[HSE (25% exact exchange, 33% in cubic BN)] BAs:Be ([Be] = 10^19.7 cm⁻³, growth temperature 850 °C, anion share 0.6): acceptor ionisation energy = 0.0488 eV
[PBE] Lu3Si5-contacted silicon with 1/3 Bi occupancy of plane 2 at a doping level of 3×10²⁰/cm³: work of separation (WoS) = 1.68 J m-2
[VASP (PBEsol)] WS2:Nb ([Nb] = 10^20.7 cm⁻³, growth temperature 700 °C, anion share 0.7): log10 of the hole concentration in cm⁻³ = 20.70, log₁₀ of the solubility C_sol in cm⁻³ = 20.61, supersaturation of the dopant = 0.0595 eV
[r²SCAN] LaYNi4 in No. 129: E_f = -0.26 eV atom⁻¹